DFT results

At the transition-state theory on rev-vdW-DF2//r2SCAN+rVV10 level, the reaction O-H* + Ru(EtCp)2 → O-Ru(EtCp)* + EtCpH (Ru(EtCp)2 = bis(ethylcyclopentadienyl)ruthenium) at a full inhibitor layer of tris(dimethylamino)(methyl)silane (bound by SiMe(NMe2)3 + H* → SiC5H15N2* + C2H7N; 1.4 per nm²), less one molecule per cell, on amorphous SiO2 with 4.1 OH per nm² (1.45 nm² cell, gas at 10 Pa) (remark: not checked against measurements; one patch of a glass that a learned potential made; the slab has a lower form; with estimated vibrations) shows a log10 of the rate constant of desorption of the gaseous product in s⁻¹ (250 °C) of 0.4 and a log10 of the reaction probability per collision (250 °C) of -16.2.